Computed values

compound; space group; system; method; remark; result
NiGe; Pnma, #62; brittle cleavage parallel to the (001) crystallographic plane, isotypic with MnP, axes chosen so that b < a < c; r2SCAN meta-GGA; "this method missed its lab check; leaves out plastic flow and lattice trapping"; "mode I critical stress intensity factor from the Griffith criterion, minimized over crack-front directions 0.72 MPa m^0.5; maximum Griffith mode-I fracture toughness over crack-front directions 0.78 MPa m^0.5"
TiC; Fm-3m, #225; brittle cleavage parallel to the (210) crystallographic plane; r2SCAN meta-GGA; "this method missed its lab check; may depend on the slab's thickness; leaves out plastic flow and lattice trapping"; critical mode-I stress intensity factor from the Griffith criterion 1.62 MPa m^0.5
RhSi; P213, #198; brittle cleavage parallel to the (110) crystallographic plane, B20-type structure; r2SCAN meta-GGA; "this method missed its lab check; leaves out plastic flow and lattice trapping"; "mode I critical stress intensity factor from the Griffith criterion, minimized over crack-front directions 0.96 MPa m^0.5; maximum Griffith mode-I fracture toughness over crack-front directions 0.97 MPa m^0.5"
Al3Ir; P63/mmc, #194; brittle cleavage parallel to the (10-10) crystallographic plane, in the Na3As structure; r2SCAN meta-GGA; "this method missed its lab check; leaves out plastic flow and lattice trapping"; "mode I critical stress intensity factor from the Griffith criterion, minimized over crack-front directions 0.58 MPa m^0.5; maximum Griffith mode-I fracture toughness over crack-front directions 0.75 MPa m^0.5"